Computed values

PBE run on HfTi2N3 (I4/mmm), +2.25% biaxial strain in the (001) plane finished: electronic DOS in a window of about ±0.2 eV centered on the Fermi energy = 0.409 states/eV per atom, ΔE vs. the undeformed cell = 19.32 meV/atom, ⟨σ∥⟩ (tension positive) = 12.60 GPa
PBE run on B1 rubidium chloride, at 1.5 GPa finished: calculated VBM–CBM gap = 5.11 eV [experimental value: RbCl (NaCl type, Fm-3m) at ambient pressure: band gap = 8.2 eV]